Task: estimate the r²SCAN result for RbSnInBr4Cl2 (space group C2) (-1.6% equibiaxial strain in (001)).
Answer: E(ε) − E(0) 1.458 meV/atom and mean in-plane stress σ∥ (positive = tensile) -0.386 GPa